DFT results

Compound  Symmetry  Case  Theory  Density of states within about 0.2 eV of the Fermi level [states/eV per atom]
Hf2PtGe2  C2/m  (010) surface, 6.1 Å film  hybrid DFT (HSE06)  0.482
La6Al7  R-3m  (10-11) surface, 9.9 Å film  DFT (r2SCAN)  0.872
Pt5AgZn6(010) surface  Cmmm, orthorhombic  12.0 Å film  DFT (r2SCAN)  0.329
Ta4FeCo(100) surface  I422, tetragonal  12.1 Å film  DFT (r2SCAN)  1.039